Q: What does r²SCAN+rVV10 give for a lone W adatom on the Al-alloyed Ru(0001) surface, with Al in 25% of top-layer sites (remark: this method missed its lab check on metal adatoms; the slab's magnetism may be an artefact; the added element's arrangement is assumed)?
A: The adsorption energy from the free atom (negative if bound) is -6.794 eV.

Q: What does HSE06-D3(BJ)//r²SCAN+rVV10 give for the etch step (*Si)2SiCl2 → the surface without it + SiCl2(g) (SiCl2 leaving; once the site has reacted with 1 HCl) on mono-Cl-terminated Si(100)-(2×1) (one Cl bonded to each dimer atom) (1.18 nm² supercell) (remark: r2SCAN+rVV10 missed its lab check on barriers; includes the strain of a crowded layer)?
A: The activation barrier is 2.46 eV, the reverse barrier (from the adsorbed products) is 0.12 eV and the overall barrier (largest rise from any state to a later one, desorption included) is 3.13 eV.

Task: estimate the HSE06 + Boltzmann transport with a constant mean free path result for Ca2Rh5B4 in Fmmm, no. 69 (relaxed using the r2SCAN functional, a the shortest axis and c the longest) (remark: the same calculation in r2SCAN missed its lab check).
Answer: apparent carrier density from the size of the mean Hall coefficient at 295 K 1.39 ×10²² cm⁻³ and Hall mobility at 295 K per nm of mean free path 2.35 cm²/(V s)

Q: What does ωB97M-V/C-PCM//B3LYP-D4 give for wet-chemical scission of the organosilicate low-k model compound SiF3–CH3 at its Si–C bond by OH⁻ plus N(CH3)4⁺ in aqueous medium (3 additional explicit water molecules, 1 M preassociated etchant, associative pathway) (remark: this method missed its lab check)?
A: The Gibbs energy of the reactant complex relative to the separated reactants (25 °C) is 38.5 kJ/mol, the Gibbs energy of the first transition state relative to the separated reactants (Si-O forms and H transfer, 25 °C) is 39.6 kJ/mol, the Gibbs energy of the intermediate relative to the separated reactants (adduct, 25 °C) is -62.6 kJ/mol, the Gibbs energy of the second transition state relative to the separated reactants (Si-O forms, Si-C breaks and H transfer, 25 °C) is 85.6 kJ/mol and the Gibbs energy of the product complex relative to the separated reactants (25 °C) is -161.7 kJ/mol.